Simulation summary

DFT-r2SCAN run on hexagonal lanthanum sesquioxide, pair made of germanium replacing lanthanum and a missing lanthanum atom (remark: the host may rearrange around Ge_La–v_La(-4); Ge_La–v_La(-4) may not be converged; Ge_La–v_La can rearrange into a lower defect) finished: E_bind for Ge_{La}^- + v_{La}^3- → (Ge_{La}-v_{La})^4- (positive means attraction) = 0.10 eV
DFT-r2SCAN run on 4H-carborundum [P63mc], pair made of phosphorus replacing carbon and an interstitial oxygen atom finished: E_bind for P_{C}^+ + O_{i}^2- → (P_{C}-O_{i})^- (positive means attraction) = 0.95 eV
DFT-HSE06 run on hafnium zirconate (HfZrO4) [Pc], pair made of magnesium replacing hafnium and a missing oxygen atom, an ordered alloy (remark: the host may rearrange around Mg_Hf(0)) finished: E_bind for neutral defects (positive means attraction) = 6.98 eV
PBE0 run on monoclinic HfO2 [P21/c], Ca on Hf's site next to Mg on Hf's site (remark: Ca_Hf–Mg_Hf(-4) may not be converged) finished: E_bind for Ca_{Hf}^2- + Mg_{Hf}^2- → (Ca_{Hf}-Mg_{Hf})^4- (positive means attraction) = -0.68 eV
DFT-r2SCAN run on α-Al2O3 [R-3c], Ge on Al's site next to Ti on Al's site (remark: some electrons of Ge_Al–Ti_Al(-3) may be the host's own) finished: E_bind for Ge_{Al}^2- + Ti_{Al}^- → (Ge_{Al}-Ti_{Al})^3- (positive means attraction) = -0.17 eV
DFT-HSE06 run on α-quartz SiO2 [P3221], F on O's site next to Hf on Si's site finished: E_bind for p-type limit, EF = Ev (positive means attraction) = 0.95 eV, E_bind for EF = Ev + Eg/2 (positive means attraction) = 0.95 eV, E_bind for n-type limit, EF = Ec (positive means attraction) = 0.96 eV
DFT-HSE06 run on zinc-blende SiGe, pair made of carbon replacing silicon and gallium replacing silicon, an ordered alloy (remark: C_Si–Ga_Si(-1) can rearrange into a lower defect; C_Si(0) can rearrange into a lower defect) finished: E_bind for p-type limit, EF = Ev (positive means attraction) = 0.04 eV, E_bind for EF = Ev + Eg/2 (positive means attraction) = 0.04 eV, E_bind for n-type limit, EF = Ec (positive means attraction) = 0.04 eV, E_bind for neutral defects (positive means attraction) = 0.04 eV
DFT-r2SCAN run on wurtzite aluminium nitride, pair made of carbon replacing nitrogen and zinc replacing aluminum (remark: C_N–Zn_Al(+3) has rearranged away from the named sites) finished: E_bind for C_{N}^3+ + Zn_{Al}^0 → (C_{N}-Zn_{Al})^3+ (positive means attraction) = 3.18 eV